{"compound": "ScBa₂F₈", "space_group": "C2/m, #12", "method": "r²SCAN", "m*_DOS (electrons) [m0]": 6.7, "N_C (300 K) [cm⁻³]": 4.4e+20, "m_h [m0]": 15, "hole DOS effective mass [m0]": 21, "effective valence band density of states (300 K) [cm⁻³]": 2.4e+21, "ΔE to next VB (same spin) [eV]": 0.00}